Compound	Symmetry	Case	Method	Remark	Result
BaCrF₆	R3̄m	+1% equibiaxial strain in (0001)	DFT-LDA	-	net magnetic moment 0.2 μB per atom
CoPtSe₄	P2/m	under uniaxial strain of +3% in the [010] direction	rVV10	without LO-TO splitting	highest zone-center phonon frequency 252 cm⁻¹